First-principles data

With r2SCAN+rVV10, we obtain for Y3SbSe (Pnma) a DOS at EF with SOC of 0.51 per eV per atom. With DFT (r2SCAN), we obtain for Y2Pd3Pt3 (Pmmm) a DOS at EF with SOC of 0.57 per eV per atom.